Simulation summary

[HSE06 (partly with r2SCAN force constants) + T-matrix and Boltzmann transport] 4H-SiC (space group P63mc), Ni on C's site, 4H polytype, quasi-cubic (k) C site, charge +2, Ni relaxed off the site, like an interstitial beside a vacancy, no free-carrier scattering, 1e20 defects/cm³ (remark: the same calculation in r2SCAN missed its lab check on dopants that give free carriers; the defect's scattering is probably a little low; from a small supercell, whose images affect the defect strongly): average rate of phonon scattering by defects at 2 THz = 1.2 ns⁻¹, average rate of phonon scattering by defects at 3 THz = 40 ns⁻¹, average rate of phonon scattering by defects at 4 THz = 98 ns⁻¹, average rate of phonon scattering by defects at 6 THz = 210 ns⁻¹, average rate of phonon scattering by defects at 8 THz = 160 ns⁻¹, average rate of phonon scattering by defects at 12 THz = 160 ns⁻¹